beta-Ga$_{2}$O$_{3}$ [C2/m], Si$_{Ga}$ defect, tetrahedral Ga site, charge +1, no free-carrier scattering, 1e20 defects/cm³ by PBEsol (partly with r2SCAN force constants) + T-matrix and Boltzmann transport (remark: the same calculation in r2SCAN missed its lab check on dopants that give free carriers; the defect's scattering is probably a little low; the longest shear waves are probably too slow) => mean phonon-defect scattering rate (1 THz) 0.17 ns⁻¹